## diamond cubic Si in Fd-3m, interstitial Zr, charge +2, spin 1, about C3v symmetry, nucleus: Si with 4 Si at 2.35 to 2.36 Å, 4.54 Å from the atom with the most spin, mean of 6 alike
PBEsol on HSE06 geometries results
remark: the isotropic part lacks core polarization
²⁹Si Fermi contact term: -9.65 MHz
²⁹Si anisotropic hyperfine parameter b (with A∥ = a + 2b): -0.19 MHz